DFT results

Q: What does HSE06 give for 2H-gallium antimonide?
A: The formation enthalpy is -0.24 eV per atom.
In the lab, GaSb (F-43m) shows a formation enthalpy of -41.8 kJ/mol (298 K).